{"formula": "4H-silicon carbide", "case": "Cu_C defect, polytype 4H, quasicubic carbon site, charge-neutral with 3 unpaired electrons, averaged over crystal directions", "xc": "HSE06 (partly with r²SCAN force constants) + T-matrix and Boltzmann transport", "remark": "the same calculation in r2SCAN missed its lab check; leaves out scattering by the defect's spin or reorientation; from a small supercell, whose images affect the defect strongly", "κph (T = 300 K, n_def = 1 × 10¹⁷ cm⁻³) [W/m-K]": 466, "300 K lattice thermal conductivity at a defect density of 1E18 cm-3 [W/m-K]": 435, "lattice heat conductivity for 1 × 10¹⁹ defects per cubic centimeter at 300 K [W/m-K]": 340, "κL at 300 K with 1 × 10²⁰ defects/cm³ [W/m-K]": 176}